First-principles data

Within SCAN, monoclinic Fe3MnCo2Ni6 (Pm, #6) is found to have a magnetic moment of 1.62 μB per atom.